Calculated properties

CeRu2Ge2 in I4/mmm, No. 139, neutral cerium vacancy, simulation box of 25 atoms
functional: PBEsol
average outward breathing displacement of the defect's nearest neighbours: 0.008 Å
largest host-atom relaxation distance: 0.058 Å

TaMo2CN2 in P-6m2, neutral N vacancy, 24-atom cell
functional: r2SCAN
average outward breathing displacement of the defect's nearest neighbours: 0.007 Å
largest host-atom relaxation distance: 0.066 Å

Zr2N2Te in P-3m1, neutral N vacancy, 30-atom cell
functional: r2SCAN
average outward breathing displacement of the defect's nearest neighbours: 0.082 Å
largest host-atom relaxation distance: 0.095 Å

Ti5Pt4NiGe5 in Cm, No. 8, neutral nickel antisite on the germanium site (site 1 of 5), simulation box of 45 atoms
functional: r2SCAN
average outward breathing displacement of the defect's nearest neighbours: -0.016 Å
largest host-atom relaxation distance: 0.105 Å